First-principles data

DD-r²SCAN predicts that a germanium atom occupying a cadmium lattice site (Ge_Cd) in CdTe (overall spin moment 0 μB when the defect charge is +2, 1 μB when it is +1) has a mass-weighted lattice relaxation ΔQ between the +2 and +1 charge states of 4.09 amu^½ Å and a largest atom displacement on changing charge state, +2/+1 of 0.14 angstrom.
HSE06 (partly with r²SCAN force constants) + T-matrix and Boltzmann transport gives a molybdenum atom occupying an indium lattice site (Mo_In) in bixbyite In2O3 (space group Ia-3, #206) (In site with C2 point symmetry, q = +2, N_unpaired = 1, no scattering by free carriers, 1×10²⁰ defects per cm³) (remark: the same calculation in r2SCAN missed its lab check on dopants that give free carriers; the defect's scattering is probably a little low; leaves out scattering by the defect's spin or reorientation) a phonon heat conductivity at a temperature of 200 K of 18.3 W/(m·K), a phonon heat conductivity at a temperature of 400 K of 8.49 W/(m·K) and a phonon heat conductivity at a temperature of 600 K of 5.85 W/(m·K).
rev-vdW-DF2 gives *C2H6 → *C2H5 + *H on NiAl(100) (Al-terminated) (remark: this method missed its lab check) a reaction barrier measured from the adsorbed reactant of 0.88 eV and an energy of the activated complex relative to the reactant in the gas phase of 0.69 eV.
LAK on r²SCAN geometries gives an O atom (bonded to 4 Ga; 3.33 Å from the defect) at interstitial H (charge -1; as H on metal; nearest metals Ga at 1.6 Å, Ga at 2.8 Å, Ga at 2.9 Å, Ga at 3.0 Å and Ga at 3.2 Å) in a-Ga2O3 (remark: such values missed their lab check; a learned potential made the glass; usually not the lowest form at this charge) a nuclear quadrupole coupling constant C_Q of ¹⁷O of 2.59 MHz.
HISS predicts that a complex of a carbon atom occupying an oxygen lattice site and a lanthanum atom occupying a hafnium lattice site (C_O–La_Hf) in monoclinic HfO2 (space group P2_1/c, #14) (oxygen site having 3 hafnium neighbours, mean distance 2.08 Å, excess of spin-up over spin-down worth 0 μB at charge +3 and 1 μB at charge +2) (remark: it has rearranged away from the named sites; such values missed their lab check) has a free-to-bound emission linewidth at 0 K (electron capture in charge state +3) of 0.56 eV.
PBEsol on r²SCAN geometries gives the recoil ejection of S from the surface of S/Mo(110) at a coverage of 4.8 atoms/nm² (sulfur at the very top of the slab, attached through 3 S–Mo bonds, recoiling perpendicularly outward, 0 K, 0.84 nm² cell) (remark: the same calculation in r2SCAN missed its lab check on differences between elements' cohesive energies) a vertical dissociation energy for removing a neutral sulfur atom at fixed geometry of 6.39 eV.
HSE06 predicts that a complex of a germanium atom occupying a gallium lattice site and a manganese atom occupying a gallium lattice site (Ge_Ga–Mn_Ga) in GaN (charge 0, spin 5/2, about C1 symmetry, nucleus: N with 1 Ge at 1.83 Å, 2 Ga at 1.94 to 1.95 Å and 1 Mn at 2.11 Å, 2.11 Å from the atom with the most spin) has a ¹⁴N isotropic hyperfine coupling constant of 1.40 MHz, a ¹⁴N dipolar HFCC A_dip (A∥ = A_iso + 2A_dip) of 0.36 MHz, a quadrupolar coupling constant CQ for nitrogen-14 of -1.95 MHz, a η_EFG of 0.80, a net spin within the atom's Voronoi cell of 0.058 electrons and an atomic s spin population ρs (PAW sphere) of 0.002 electrons.
HSE06 ΔSCF on r²SCAN geometries gives a Zn atom (with a share of the trapped electrons; neighbours O at 2.01, 2.05 and 2.08 Å; nearest metal Zn at 2.44 Å; 4.5 Å from the defect) at interstitial H (charge -1; as a hydroxyl; nearest metals Zn at 2.3 Å, Zn at 2.5 Å, Zn at 2.5 Å, Zn at 2.6 Å and Zn at 2.9 Å) in amorphous oxide with a metal composition of In:Ga:Zn = 1:1:4 (remark: not checked against measurements; a learned potential made the glass; metals trap two of the electrons, and in HSE06 such forms are almost never as stable as charge +1; includes a lasting rearrangement of the glass; without the cell's charged background, about 0.2 eV higher per unit of positive charge) a Zn 2p XPS binding energy shift vs. the mean over Zn atoms in the defect-free film of 0.05 eV.